HgAg₂SiS₂Se₂ in Fmm2 by r²SCAN+D3(BJ) → energy of formation -0.4 eV per atom
Ni4GeS4Se in R3m by GGA-PBEsol → energy of formation -0.3 eV per atom
Ge₂HfZrO₆ in Pm by r²SCAN → energy of formation -2.7 eV per atom
Ca₂RbCsSb₂ in P4mm by r²SCAN → energy of formation -1.0 eV per atom
Cu₃AsCl₃ in Pm by HSE → energy of formation -0.4 eV per atom
Al₄Co₂RhRu in I4/mmm by HSE → energy of formation -0.8 eV per atom
ZnCu₂GeS₂Te₂ in C2 by GGA-PBEsol → energy of formation -0.3 eV per atom
AlPt₈ in I4/mmm by SevenNet-0 (machine-learned potential) → energy of formation -0.3 eV per atom